Simulation summary

model Mo native-oxide surface (amorphous MoO3, 4.1 OH sites/nm²) with respect to amorphous SiO2 (4.1 OH sites/nm²), initial uptake of tricarbonyl(trimethylenemethane)ruthenium after the inhibitor trimethoxy(propyl)silane (100 Pa; a full layer wherever it stays), precursor partial pressure 10 Pa by transition-state theory on HSE06-D3(BJ)//r2SCAN+rVV10 (no better than guessing on published processes) (remark: r2SCAN+rVV10 missed its lab check on sticking probabilities; first steps on ideal surfaces, not a film's selectivity; one patch of a glass that a learned potential made; the limits are for a further step that takes 1 s or no time; the reference surface relaxed to a lower form; the slab has a lower form; this approach missed its lab check on selectivity; uptake on oxidised Mo is rough) -> lower limit of log10 of the uptake rate on oxidised Mo over that on SiO2 at 250 °C 1.4, lower limit of log10 of the uptake rate on oxidised Mo over that on SiO2 at 350 °C -0.6, upper bound of the log10 uptake-rate ratio of oxidised Mo to SiO2 at 250 °C 3.7, upper bound of the log10 uptake-rate ratio of oxidised Mo to SiO2 at 350 °C 6.1